Calculated properties

Al3Ga3N4P2 (P-4m2, #115), P-site C, 1 in every 8 substituted / HSE12 / theoretical widest band gap in the vicinity of the Fermi level 1.088 eV / theoretical occupied-unoccupied gap 0.000 eV
intermetallic Pd2NiAu(110) (P4/mmm, #123), film 7.9 angstroms in thickness / MACE-MPA-0 (machine-learned potential) / γ_surf 1.47 J m-2
Sc2Pt3Al (R-3m), Hf substituting for Sc, 6.25% Hf / r2SCAN / lattice constant a 5.397 Å / cell length c 12.05 Å / mean dopant-site bond length (CN = 16) 3.105 Å / change in average atomic volume -0.015 %
intermetallic MgZr3 (Pmmn, #59) / EAM (force field) / K0 110 GPa
hafnium gold nitride (HfAuN), slab cut parallel to the (010) plane, ~10 Å thick, indexed on the ordered crystal's axes, outermost Au replaced by Ag / TM (remark: doubtful) / average DOS within approximately ±0.2 eV of the Fermi level 0.330 states/eV per atom
Ta3W2Mo2 (P-1), (010) surface, 11.9 Å film / PBEsol / γ_surf 3.44 J m-2
intermetallic Cu2PdCo4Ni (P4/mmm, #123) / PBEsol+DMFT / largest long-lived d-shell local moment in the paramagnetic state 1.378 μB / maximum equal-time d-shell moment 1.781 μB / quasiparticle mass enhancement 4.436
AgCdLiSSe3Si (P1, #1) / PBEsol / median optical excitation energy 4.990 eV / mixing energy relative to AgLiCdSiS4 and AgLiCdSiSe4 in the I-4 structure 1.599 meV/atom
SrCaSn2Te4 (P2/m), neutral Te vacancy (next to 2 Ca, 3 Sn and 1 Sr), 32-atom cell, from the pure elements / LDA (remark: doubtful: it includes the strain energy of another functional's geometry) / formation enthalpy 3.15 eV
hafnium titanium phosphide (HfTiP) (P31m, #157), neutral P vacancy (next to 6 Hf and 3 Ti), 27-atom supercell / rev-vdW-DF2 / average DOS within approximately ±0.4 eV of the Fermi level 0.731 states/eV per atom
BaCu2GeS3Se (P1, #1), neutral Se vacancy, 32 atoms per supercell, pure elements as reference / r2SCAN / formation enthalpy 1.66 eV
intermetallic Nb2W3Mo6(100) (C2/m, #12), film 14.2 angstroms in thickness / PBEsol / average DOS within approximately ±0.2 eV of the Fermi level 0.668 states/eV per atom